Calculated properties

formula, symmetry, method, result
SrCdPCl, "Pmm2, no. 25", PET-OMat-S (machine-learned potential), bulk modulus 33 GPa
K2WCl6, "Fm-3m, no. 225", LDA, density of states within about 0.2 eV of the Fermi level 0.912 states/eV per atom